DFT results

dried amorphous SiO2 surface with strained, exposed Si and a free OH density of 1.4 nm⁻², C atom (bonded to 3 H and Al; C-Al 1.94 Å) of intact adsorbed AlMe2(OiPr), 0.69 nm⁻² coverage by r2SCAN ΔSCF on r2SCAN+rVV10 geometries (remark: not checked against measurements; one small patch, and a learned potential made the glass; the surface is metastable, as it has a lower form; at best metastable, as a reacted form is lower) → C 1s core-level shift with respect to C bound to 3 H and Al in gaseous dimethylaluminum isopropoxide -0.74 eV, initial-state part of the C 1s shift (relative to C bonded to 3 H and Al in gaseous AlMe2(OiPr)) 0.14 eV, final-state (screening) part of the C 1s shift (relative to C bonded to 3 H and Al in gaseous AlMe2(OiPr)) -0.88 eV